DFT results

clean α-quartz SiO$_2$(0001), its surface capped by siloxane (Si-O-Si) bridges, band of the Si-O stretch of O bonded to Hf and Si (one mode per cell) at the reacting site after the step HfCl4 → HfCl3* + Cl*, 1.4 nm² surface cell
functional: rev-vdW-DF2
remark: the product may have lower forms
average interatomic distance in the bonds that stretch: 1.619 angstrom